First-principles data

YScCu2O4 (space group #164), copper-site silver (AgCu), sublattice concentration 1/8 by B1WC => computed widest band gap in the vicinity of the Fermi level 3.663 eV, computed energy of the lowest unoccupied state relative to the highest occupied state 3.663 eV
Au5Ag(010) surface (space group #65), film 12.4 angstroms in thickness by hybrid DFT (HSE06) (remark: doubtful: it includes the strain energy of another functional's geometry) => surface energy 0.93 J/m^2
Co5Ge (space group #65), neutral cobalt-site vacancy (VCo) (site 3 of 3), Co-rich limit, 36-atom supercell by DFT (r2SCAN) => formation energy E_f 1.37 eV
CoCu6Al3 (space group P3m1), Li substituting for Cu (site 5 of 6), 16.7% Li by LDA+SOC => DOS near E_F (about ±0.4 eV) 0.472 states/eV per atom, net spin magnetisation per cell 0.849 Bohr magnetons, largest atomic spin magnetic moment 0.843 Bohr magnetons, largest single-atom μ_orb (magnitude) 0.075 Bohr magnetons